{"compound": "low-density amorphous InGaZnO₄ (5.53 g/cm³)", "system": "In atom (bonded to 5 O at 2.10 to 2.24 Å), defect-free, melt-quenched sample 5", "method": "r2SCAN", "remark": "such values missed their lab check, which had only other elements; a learned potential made the glass", "quadrupole coupling C_Q of ¹¹⁵In [MHz]": -143, "field-gradient asymmetry η": 0.23}